Calculated properties

LaInSe2 [R-3m] was studied in DFT (PBEsol), where its static dielectric constant equals 25.6.
Within r²SCAN+D3(BJ)-ATM, CsTlO2 [R-3m] is found to have a static dielectric constant of 16.0.
LaHfNbO6 [P-31c] was studied in DFT (PBEsol), where its static dielectric constant equals 30.0.
HfPdGe [F-43m] was studied in DFT (PBEsol), where its static dielectric constant equals 22.0.
Within DFT (PBEsol), Hf2SnGeO8 [Cmmm] is found to have a static dielectric constant of 18.7.
Within DFT (PBEsol), ordered Rb1.5K0.5S [P-4m2] is found to have a static dielectric constant of 6.4.
CaPbC4N4S4 [C2] was studied in DFT (PBEsol), where its static dielectric constant equals 14.9.
Within DFT (PBEsol), AgAlTe2 [I-42d] (+0.8% biaxial strain in the (110) plane) (remark: doubtful) is found to have a static dielectric constant of 11.0.
LuScV2O8 [I-4m2] was studied in DFT (PBEsol), where its static dielectric constant equals 15.8.
Ba2SnPb3O6 [P1] was studied in DFT (PBEsol), where its static dielectric constant equals 17.0.
Within r²SCAN+D4, Ba3MgO4 [R-3c] is found to have a static dielectric constant of 27.7.
BeCdSe2 [I-42d] was studied in DFT (PBEsol), where its static dielectric constant equals 10.0.